Computed values

compound	space group	theory	magnetic moment [μB/atom]
AlOBr	Pmmn	r2SCAN+rVV10	0.00